Calculated properties

[r²SCAN+rVV10 with HSE06 band edges] bilayer with SnSe2 on top of MoSi2N4: E_c(SnSe2) - E_c(MoSi2N4) = -1.45 eV
[r²SCAN+rVV10 with HSE06 band edges] bilayer with LaOBr on top of MoxW1−xTe2 (x = 0.75): E_c(LaOBr) - E_c(Mo0.75W0.25Te2) = 1.28 eV
[r²SCAN+rVV10 with HSE06 band edges] bilayer with SnO on top of Bi2Te2S: E_c(SnO) - E_c(Bi2Te2S) = 2.69 eV
[r²SCAN+rVV10 with HSE06 band edges] bilayer with HfS2 on top of MoSi2N4: E_c(HfS2) - E_c(MoSi2N4) = -1.32 eV
[r²SCAN+rVV10 with HSE06 band edges] bilayer with GeI2 on top of HfSSe: E_c(GeI2) - E_c(HfSSe) = 1.18 eV
[r²SCAN+rVV10 with HSE06 band edges] bilayer with MoTeSe on top of MoxW1−xSe2 (x = 0.25): E_c(MoTeSe) - E_c(Mo0.25W0.75Se2) = -0.537 eV
[r²SCAN+rVV10 with HSE06 band edges] bilayer with ZrSeS on top of WS2: E_c(ZrSeS) - E_c(WS2) = -1.03 eV
[r²SCAN+rVV10 with HSE06 band edges] bilayer with LaOBr on top of PtSe2: E_c(LaOBr) - E_c(PtSe2) = 1.73 eV
[r²SCAN+rVV10 with HSE06 band edges] In2Se3-oct on InSe: E_c(In2Se3-oct) - E_c(InSe) = -1.21 eV
[r²SCAN+rVV10 with HSE06 band edges] GaS on MoS2: E_c(GaS) - E_c(MoS2) = 0.641 eV
[r²SCAN+rVV10 with HSE06 band edges] bilayer with SnS on top of SnSb2Te4: E_c(SnS) - E_c(SnSb2Te4) = 1.41 eV
[r²SCAN+rVV10 with HSE06 band edges] GaGeTe on BiOBr: E_c(GaGeTe) - E_c(BiOBr) = 1.09 eV
[r²SCAN+rVV10 with HSE06 band edges] bilayer with PtTe2 on top of GeS: E_c(PtTe2) - E_c(GeS) = -0.801 eV
[r²SCAN+rVV10 with HSE06 band edges] bilayer with CaI2 on top of GaS: E_c(CaI2) - E_c(GaS) = 1.09 eV
[r²SCAN+rVV10 with HSE06 band edges] bilayer with phosphorene on top of SnSe2 (remark: unreliable, as it has next to no gap): E_c(phosphorene) - E_c(SnSe2) = 1.07 eV
[r²SCAN+rVV10 with HSE06 band edges] bilayer with GeI2 on top of PtTe2: E_c(GeI2) - E_c(PtTe2) = 0.294 eV
[r²SCAN+rVV10 with HSE06 band edges] bilayer with CdI2 on top of MgPSe3: E_c(CdI2) - E_c(MgPSe3) = 0.00465 eV
[r²SCAN+rVV10 with HSE06 band edges] bilayer with WS2 on top of HfSe2: E_c(WS2) - E_c(HfSe2) = 0.931 eV
[r²SCAN+rVV10 with HSE06 band edges] WS2 on GaSe: E_c(WS2) - E_c(GaSe) = -0.435 eV
[r²SCAN+rVV10 with HSE06 band edges] bilayer with ZrSe3 on top of phosphorene: E_c(ZrSe3) - E_c(phosphorene) = -0.785 eV
[r²SCAN+rVV10 with HSE06 band edges] bilayer with WSTe on top of MoxW1−xS2 (x = 0.5): E_c(WSTe) - E_c(Mo0.5W0.5S2) = 0.988 eV
[r²SCAN+rVV10 with HSE06 band edges] bilayer with CH on top of WSe2: E_c(CH) - E_c(WSe2) = 2.44 eV
[r²SCAN+rVV10 with HSE06 band edges] CdCl2 on GaGeTe: E_c(CdCl2) - E_c(GaGeTe) = 0.193 eV
[r²SCAN+rVV10 with HSE06 band edges] bilayer with WS2 on top of Bi2Te2S: E_c(WS2) - E_c(Bi2Te2S) = 1.11 eV
[r²SCAN+rVV10 with HSE06 band edges] WTeS on GaSe: E_c(WTeS) - E_c(GaSe) = -1.02 eV
[r²SCAN+rVV10 with HSE06 band edges] bilayer with YOI on top of ZrS2: E_c(YOI) - E_c(ZrS2) = 2.60 eV
[r²SCAN+rVV10 with HSE06 band edges] bilayer with HgI2 on top of MgAl2Se4: E_c(HgI2) - E_c(MgAl2Se4) = -0.629 eV
[r²SCAN+rVV10 with HSE06 band edges] bilayer with HfSeS on top of MoSi2N4: E_c(HfSeS) - E_c(MoSi2N4) = -1.18 eV
[r²SCAN+rVV10 with HSE06 band edges] ScOBr on HfS2: E_c(ScOBr) - E_c(HfS2) = 1.61 eV
[r²SCAN+rVV10 with HSE06 band edges] bilayer with MoSi2N4 on top of SnS2: E_c(MoSi2N4) - E_c(SnS2) = 1.35 eV
[r²SCAN+rVV10 with HSE06 band edges] WSe2 on BiITe: E_c(WSe2) - E_c(BiITe) = 1.08 eV
[r²SCAN+rVV10 with HSE06 band edges] bilayer with HfSSe on top of PtS2: E_c(HfSSe) - E_c(PtS2) = -0.519 eV